{"formula": "single Ru atom adsorbed on Ag(100)", "xc": "r²SCAN+rVV10", "nearest-neighbor Ag distance at the saddle point of the minimum-barrier hop [Å]": 2.61, "adatom z coordinate at the saddle point of the easiest hop, with the clean surface's topmost atom at z = 0 [Å]": 1.96, "Bader charge at the transition state for the most favourable hop [e]": 0.14, "adatom spin moment magnitude (Hirshfeld) at the lowest-barrier hopping saddle point [Bohr magnetons]": 2.92}
{"formula": "a single Mo adatom on two layers of pseudomorphic Ag on Mo(110)", "xc": "r²SCAN+rVV10", "remark": "the added element's arrangement is assumed", "adatom–Ag bond length (shortest) at the most stable site [Å]": 2.85, "adatom height at the lowest-energy site, relative to the outermost atom of the clean surface [Å]": 2.12, "q_Bader at the most stable adsorption site [e]": 0.39, "magnitude of the Hirshfeld atomic spin population N↑ − N↓ of the adatom at the minimum-energy site [Bohr magnetons]": 4.52}